Calculated properties

Q: What does RPBE+D3 give for InGa2AlO6 in R3 (-4.5% [1-100] uniaxial strain)?
A: The theoretical smallest direct gap is 2.611 eV.

Q: What does DFT (PBE) give for NbOF2 in P4/mmm?
A: The density of states within about 0.2 eV of the Fermi level is 0.497 states/eV per atom and the mean Fermi velocity is 4.139 10⁵ m/s.